First-principles data

## gallium(III) arsenide (F-43m, no. 216), Au substituting for Ga at the Ga-core 60° perfect dislocation, Burgers vector 1/2⟨110⟩, line along ⟨110⟩, glide plane (111), core structure: glide set, with a 5/7 ring and a single period, one defect per 16.0 Å of line
r²SCAN results
remark: not checked against measurements
bulk defect level (+1/0) above Ev: 0.02 eV
bulk defect level (0/-1) above Ev: 0.27 eV
bulk defect level (-1/-2) above Ev: 0.57 eV

## silicon carbide (F-43m, no. 216), V_Si at the C core of the Lomer edge dislocation, Burgers vector 1/2⟨110⟩, line along ⟨110⟩, glide plane (001), core structure: 5/7 ring, one defect per 12.3 Å of line
r²SCAN results
remark: not checked against measurements; the crystal between the cell's cores is strongly sheared; a neighbour fills the vacancy at the core or in the bulk
core-site defect level (+1/0) above bulk Ev: 1.00 eV
bulk defect level (+2/+1) above Ev: 1.03 eV
bulk defect level (+1/-1) above Ev: 1.50 eV

## gallium(III) phosphide (F-43m, no. 216), Ni substituting for Ga at the Ga core of a 30° Shockley partial, Burgers vector 1/6⟨112⟩, line along ⟨110⟩, glide plane (111), core structure: glide set, with its core atoms paired along the line, one defect per 15.4 Å of line
r²SCAN results
remark: not checked against measurements
core-site defect level (+2/0) above bulk Ev: 0.45 eV
core-site defect level (0/-1) above bulk Ev: 1.32 eV
bulk defect level (0/-1) above Ev: 0.47 eV
bulk defect level (-1/-2) above Ev: 1.31 eV